bixbyite In2O3, substitutional P impurity at the O site, charge +2, spin 1/2, about C1 symmetry, nucleus: In with 6 O at 2.10 to 2.26 Å, 3.26 Å from the atom with the most spin / PBEsol on HSE06 geometries (remark: this charge is never the stable one) / NQCC of ¹¹⁵In: 170 MHz / atomic spin population (Voronoi partitioning): 0.005 electrons